r²SCAN+U gives MnSbF₈ (C2) a volume of 13.2 Å3/atom.
diffusion Monte Carlo on cohesion (with LDA's fixed nodes, against r²SCAN) gives AlB₃O₆ (aluminium metaborate) (C2) a DMC correction to the cohesive energy of -0.01 eV/atom.
DFT-HSE06 predicts that Hf2O3Cl2 (C2/m) has a magnetic moment per atom of 0.00 Bohr magnetons per atom.
DFT-PBEsol predicts that RuCaGe (P4/nmm) has a calculated energy gap of 0.00 eV.
a fit to the RPA's screening (on r²SCAN's bands) gives CdPb₂F₆ (P6̄2m) an inverse screening length μ of 1.38 Å⁻¹.
r²SCAN+U gives thortveitite-type Mn2P2O7 (C2/m) a transport spin polarization for the optimal current direction of 0.0 %, a maximum altermagnetic spin splitting of 0.00 eV and a mean altermagnetic band splitting of 0.000 eV.
r²SCAN+U fit to orders, mean field gives KMnCrF6 (F-43m) a MFA Curie temperature from a fit to different magnetic orderings of 101 K.
r²SCAN+rVV10 gives Sn₂Cu₂Rb₃Cl₁₃ (Pmm2) a calculated density of 3.45 g/cm3, an energy above the lowest-energy combination of other phases of 30 meV atom⁻¹ and a cohesive energy Ec of 3.22 eV/atom.